Computed values

crystal, space group, case, functional, remark, workfunction [eV]
BaTiRhP2(100) slab, "I-4m2, #119", film thickness 7.9 Å, BEEF-vdW, -, 3.85
MoAs2 (molybdenum diarsenide), "C2/m, #12", "(010)-oriented surface, film thickness 9.8 Å", HSE06, -, 4.64
Cr5Ir(110) slab, "P4/mmm, #123", film thickness 4.0 Å, r²SCAN, doubtful, 4.78
Hf2CoSi2(010) slab, "C2/m, #12", film thickness 7.7 Å, GGA-PBEsol, -, 4.41
NiCuAl2(110) slab, "Fm-3m, #225", film thickness 4.1 Å, r2SCAN+rVV10, doubtful, 4.82
SrSc4Zn5, -, "film, in (110) orientation,, ca. 7 Å thick, in the ordered crystal's own setting, outermost Sr sites occupied by Ca", LDA, -, 3.06
ScHfN(11-20) slab, "P3m1, #156", film thickness 6.4 Å, rMS-RPBEl, -, 3.03
MoCuAl4(101) slab, "P4/mmm, #123", film thickness 10.1 Å, r2SCAN+SOC, -, 4.41